DFT results

| Crystal | Symmetry | Method | Result |
|---|---|---|---|
| monoclinic MoRu2IrO8 | No. 6 | r2SCAN meta-GGA | average bond length from Ru to its 6 closest atoms 1.986 Å; average bond length from Mo to its 6 closest atoms 1.984 Å |
| monoclinic OsRu3P8 | No. 12 | DFT (PBEsol) | average bond length from Ru to its 6 closest atoms 2.355 Å; average bond length from Os to its 6 closest atoms 2.360 Å |
| Sr2RuPbO6 | C2/m | DFT (PBE) | average bond length from Ru to its 6 closest atoms 2.053 Å; average bond length from Pb to its 6 closest atoms 2.233 Å |
| monoclinic WRuIr2O8 | No. 10 | DFT (PBE) | average bond length from Ru to its 6 closest atoms 1.978 Å; average bond length from Ir to its 6 closest atoms 2.024 Å |
| monoclinic WRu3O8 | No. 10 | DFT (PBE) | average bond length from Ru to its 6 closest atoms 2.002 Å |
| monoclinic Os3RuP8 | No. 12 | DFT (PBEsol) | average bond length from Ru to its 6 closest atoms 2.358 Å; average bond length from Os to its 6 closest atoms 2.363 Å |